Calculated properties

## AuAc$_{3}$O$_{6}$ [P2/m, monoclinic]
DFT (r2SCAN) results
gap slope with pressure: 21.0 meV/GPa
calculated gap slope with log volume: -2.30 eV
calculated least direct gap slope with log volume: -3.14 eV
hydrostatic bulk modulus: 110 GPa